Simulation summary

Crystal  Space group  System  Theory  net spin magnetisation per cell [μ_B]  Largest local magnetic moment (spin contribution) [μ_B]
cubic perovskite MnCsCl3  -  neutral interstitial hydrogen atom (H_i), supercell size: 30 atoms  BEEF-vdW  1  4.421
NaLiS  P4/nmm  Pb substituting for Na, 6.25% Pb  MGGAC  0.988  0.316